Calculated properties

[AM05] Pb2ZrTiO6 (#160), -1% uniaxial strain along [0001]: theoretical energy band gap = 2.57 eV